* 6R-CaSi2 in R-3m: LAK (remark: not checked against measurements) Fermi surface area summed over both spins 5.86 Å⁻², mean Fermi velocity 6.20 ×10⁵ m/s, density of states at the Fermi level 0.139 states/(eV atom)
* β-Ga2O3 in C2/m, N on O's site next to interstitial Ga, charge 0, on the O site with 3 Ga at 1.84 to 1.94 Å, atom: Ga with 3 O at 1.88 to 2.15 Å, 1 N at 1.93 Å and 1 Ga at 2.23 Å, part of the defect: r2SCAN ΔSCF (remark: such values missed their lab check, which had only other elements) core-level Ga 2p binding-energy shift (relative to the mean over Ga's sites in the perfect crystal) -0.91 eV, initial-state part of the Ga 2p shift (relative to the mean over Ga's sites in the perfect crystal) -0.17 eV, final-state (screening) part of the Ga 2p shift (relative to the mean over Ga's sites in the perfect crystal) -0.74 eV